Simulation summary

compound; symmetry; case; functional; remark; result
zinc-blende Ge₀.₅Si₀.₅; -; calcium incorporated on the silicon sublattice (Ca_Si), ordered model, neutral, Ca relaxed off the site; r2SCAN; "rough, as its electronic state depends on the k-points; rough, as an atom is too loosely held to be harmonic; sensitive to a small gap between the defect's levels"; "Ca–Ge bond-stretching force constant k (2 closest Ge among the neighbours of Ca and of its original site) 4.8 eV/Å²; Ca–Ge stretching force constant for the 3rd to 4th nearest Ge among the neighbors of Ca and of its initial site 4.0 eV/Å²"
Al(CH3)3F adsorbed on Al/Rh-terminated RhAl(110); -; -; rev-vdW-DF2; some starts fell apart, so it may be short-lived; "net QTAIM charge on the adsorbate -0.70 e; adsorbate-induced work function change, one adsorbate per 1.01 nm² 0.03 eV; highest harmonic vibrational frequency of the adsorbate 3022 cm^-1"
gas-phase dissociative ionization e⁻ + TMDSO → (CH3)2SiHOSi(CH3)2 + H⁺ + 2 e⁻; -; parent molecule: 1,1,3,3-tetramethyldisiloxane; PBE0-D3(BJ)//ωB97X-D3(BJ); not checked against measurements; thermochemical threshold at 0 K 17.44 eV
H-transfer step from adsorbed CH₂CN to the Mo(110) surface, CH₂CN* → CHCN* + H*; -; -; rev-vdW-DF2; -; "length of the breaking C-H bond in the transition state 1.45 Å; imaginary frequency of the transition state (magnitude, rigid slab) 962 cm^-1; net Bader charge of the adsorbate at the transition state -1.73 e; ZPVE correction to the forward barrier height -0.18 eV"
hydroxylated (-111)-oriented monoclinic HfO₂ surface with 2.3 × 10¹⁴ terminal and 2.3 × 10¹⁴ bridging OH per cm²; -; "band of the O-C stretch of CH3 bonded to O (mixed with the rock of CH3 bonded to O; the higher in wavenumber of 2 such; one mode per cell) at the reacting site after the step O-H* + Hf(OMe)4 → O-Hf(OMe)3* + MeOH, 1.3 nm² cell"; rev-vdW-DF2; "such values missed their lab check in r2SCAN+rVV10; the product may have lower forms"; band position (harmonic approximation) 1171 cm^-1
gaseous RuF2⁻; -; anion of: ruthenium difluoride; ωB97M-V//ωB97X-D3(BJ); -; ground-state spin multiplicity (2S + 1) 4
InGaZnO4; P2/m; N on O's site next to Zn on Ga's site, Ga and Zn ordered in rows, charge +3, spin 1/2, on the O site with 1 Ga and 3 In at a mean 2.15 Å, about C1 symmetry, nucleus: N with 2 O at 1.34 to 1.35 Å and 1 In at 2.28 Å, part of the defect and with the most spin; r2SCAN on HSE06 geometries; in a test radical the isotropic part was over 25% off the all-electron value; "isotropic ¹⁴N hfcc 57.2 MHz; axial part b of the ¹⁴N hyperfine interaction (A∥ = a_iso + 2b) 38.4 MHz"
2H-MoS2 (P63/mmc) with Nb on 4.17% of the Mo sites (7.7×10²⁰ cm⁻³); -; bulk layered crystal, periodic array of neutral dopants, at the undoped r2SCAN+rVV10 lattice, no spin-orbit coupling; TASK on r2SCAN+rVV10 geometries; the same calculation in HSE06 missed its lab check; "hole optical effective mass (undoped host, same hole concentration, jellium background) 0.824 m_e; unscreened plasmon energy of the undoped host at matched hole density in a homogeneous neutralizing background 1.13 eV"